First-principles data

CH3CsN2O (P212121), holes; r²SCAN with spin–orbit coupling (remark: The holes are so heavy that they may hop rather than move in bands, which the calculation assumes); maximum PF/τ at room temperature 5.0 ×10¹⁰ W/(m K² s); maximum PF/τ at 600 K 5.3 ×10¹⁰ W/(m K² s); maximum PF/τ at 900 K 4.3 ×10¹⁰ W/(m K² s)
AgAuS4 (P2/c); DFT-HSE06; high-frequency dielectric constant ε_∞ 9.60; RI 3.10; double refraction 1.059; reflectance R (hν < E_g) 0.262; electronic polarizability 22.2 Å³ per formula unit
Ba2MgP2 (Cmc21); r²SCAN+rVV10 and r²SCAN (remark: signs depend on the cell's orientation); e15 component of the piezoelectric stress tensor -0.04 C/m2; e24 component of the piezoelectric stress tensor -0.37 C/m2; e31 component of the piezoelectric stress tensor 0.03 C/m2; e32 component of the piezoelectric stress tensor -0.33 C/m2; e33 component of the piezoelectric stress tensor 0.36 C/m2
AgBi2S3Cl (P21/m), holes; r²SCAN with spin–orbit coupling (remark: The undoped crystal's own electrons and holes change the coefficient by 10 μV/K or more up to 10¹⁸ per cm³ at 600 K and up to 10¹⁹ at 900 K, and the second set's often at heavier doping and lower temperature too. Those values hang on the gap, and on giving electrons and holes the same relaxation time. r2SCAN usually makes a gap too narrow. HSE06 gives these bands a gap of 1.16 eV); absolute Seebeck coefficient S(T = 600 K) at doping level N = 1e+18 cm⁻³ 708 μV/K; absolute Seebeck coefficient S(T = 600 K) at doping level N = 1e+19 cm⁻³ 520 μV/K; absolute Seebeck coefficient S(T = 600 K) at doping level N = 1e+20 cm⁻³ 323 μV/K; absolute Seebeck coefficient S(T = 600 K) at doping level N = 1e+21 cm⁻³ 131 μV/K